Simulation summary

| Compound | Symmetry | Case | Theory | Remark | Surface energy [J/m2] |
|---|---|---|---|---|---|
| AgCu4Al2 | I4/mmm | (100) surface, 6.0 Å film | PET-OMat-S (machine-learned potential) | doubtful: the cells may differ in a second way, such as a distortion that only some of them made, so their differences needn't come from the stated change | 1.45 |